orthorhombic B2NP (Pmn21, #31); PET-MAD-S 1.6+D3(BJ) (machine-learned potential); formation energy -0.4 eV/atom